r2SCAN+rVV10 run on AlBaCdF7 [P2/c] finished: net magnetic moment = 0.00 μB per atom
DFT-r2SCAN run on AlNb6Pb [Pmma] finished: net magnetic moment = 0.00 μB per atom
DFT-r2SCAN run on AgLa2O2P [P63/mmc] finished: net magnetic moment = 0.00 μB per atom
DFT-r2SCAN run on MoN2Ti [R-3m] finished: net magnetic moment = 0.00 μB per atom
DFT-r2SCAN run on B4Hf2N3Sc3 [P63mc] finished: net magnetic moment = 0.00 μB per atom
DFT-r2SCAN run on DyO6Tm3 [Ia-3] (remark: 4f moments left out) finished: net magnetic moment = 0.00 μB per atom
DFT-r2SCAN run on CuF48Pd8Sr7 [P1] (remark: the magnetic order is undecided) finished: net magnetic moment = 0.02 μB per atom
DFT-PBEsol run on Y3GaTe2 [C2/m] finished: net magnetic moment = 0.00 μB per atom
DFT-r2SCAN run on Cs3KLi2O8P2 [P-4] finished: net magnetic moment = 0.00 μB per atom
r2SCAN+rVV10 run on Nb18Sb11Te31 [P3m1] (remark: the magnetic order is undecided) finished: net magnetic moment = 0.20 μB per atom
r2SCAN+rVV10 run on AsCaLaTe [F-43m] finished: net magnetic moment = 0.00 μB per atom
DFT-r2SCAN run on CoNi4Te8 [P-3m1] (remark: the magnetic order is undecided) finished: net magnetic moment = 0.00 μB per atom
DFT-HSE06 run on AlCsSb4 [Pnma] finished: net magnetic moment = 0.00 μB per atom
r2SCAN+rVV10 run on GeMg2O4 [Pnma] finished: net magnetic moment = 0.00 μB per atom
r2SCAN+rVV10 run on F3InV [Pm-3m] finished: net magnetic moment = 0.00 μB per atom
DFT-HSE06 run on HLi4N [I41/a] finished: net magnetic moment = 0.00 μB per atom